Al5As3Bi3In (space group P3m1), with the lattice vectors of InAl5As3Sb3 by MACE-MPA-0 (machine-learned potential) → shear modulus (VRH average) 18.12 GPa, polycrystalline Young's modulus (Hill) 49.89 GPa, c11 92.02 GPa, c12 51.39 GPa, c13 53.29 GPa, c33 109.0 GPa